DFT results

Task: estimate the PBEsol on rescaled r2SCAN geometries result for Ar hopping between interstitial positions in Ti-Al compound TiAl (space group P4/mmm, tetragonal) (remark: not checked against measurements; run without spin, though r2SCAN would give the crystal moments; reaching this path from the most stable site may cost more).
Answer: Em in the (001) plane (w/o ZPE) 1.35 eV and migration energy Em within the (001) plane including r2SCAN ZPE 1.33 eV

Task: estimate the PBEsol on rescaled r2SCAN geometries result for O migration by the interstitial mechanism in ZrB2 (space group P6/mmm) (remark: not checked against measurements).
Answer: Em in the (001) plane (w/o ZPE) 0.98 eV and migration energy Em within the (001) plane including r2SCAN ZPE 0.95 eV

Q: What does PBEsol on rescaled r2SCAN geometries give for O hopping between interstitial positions in titanium aluminum nitride (Ti2AlN) (space group P6_3/mmc, hexagonal) (remark: not checked against measurements)?
A: The Em in the (001) plane (w/o ZPE) is 1.61 eV and the migration energy Em within the (001) plane including r2SCAN ZPE is 1.60 eV.

Q: What does PBEsol on rescaled r2SCAN geometries give for I hopping between interstitial positions in Ti-Al compound TiAl3 (space group I4/mmm, tetragonal) (at rest I takes a site of Al and pushes that atom out) (remark: not checked against measurements; the lowest interstitial has a host atom off its site, which may take a high barrier to reach; a lower, broken-up form of the interstitial isn't counted; the small cell strains the saddle, raising its energy; a lower path may have been missed; reaching this path from the most stable site may cost more)?
A: The Em in the (001) plane (w/o ZPE) is 2.25 eV and the migration energy Em within the (001) plane including r2SCAN ZPE is 2.24 eV.

Task: estimate the RPBE on rescaled r2SCAN geometries result for P migration by the interstitial mechanism in Ni2Al3 (space group P-3m1) (at rest P takes a site of Al and pushes that atom out) (remark: not checked against measurements).
Answer: Em in the (001) plane (w/o ZPE) 0.66 eV and migration energy Em within the (001) plane including r2SCAN ZPE 0.64 eV

Q: What does RPBE on rescaled r2SCAN geometries give for Br migration by the interstitial mechanism in WC (space group P-6m2) (at rest Br takes a site of C and pushes that atom out) (remark: not checked against measurements; the small cell strains the interstitial, raising its energy; the small cell strains the saddle, raising its energy; a lower path may have been missed)?
A: The Em in the (001) plane (w/o ZPE) is 5.94 eV and the migration energy Em within the (001) plane including r2SCAN ZPE is 5.92 eV.

Q: What does PBEsol on rescaled r2SCAN geometries give for O migration by the interstitial mechanism in MoSi2 (space group I4/mmm) (remark: not checked against measurements)?
A: The Em in the (001) plane (w/o ZPE) is 0.92 eV and the migration energy Em within the (001) plane including r2SCAN ZPE is 0.88 eV.

Q: What does r2SCAN+rVV10 on rescaled r2SCAN geometries give for C hopping between interstitial positions in molybdenum phosphide (MoP) (space group P-6m2, hexagonal) (remark: not checked against measurements)?
A: The Em in the (001) plane (w/o ZPE) is 1.12 eV and the migration energy Em within the (001) plane including r2SCAN ZPE is 1.12 eV.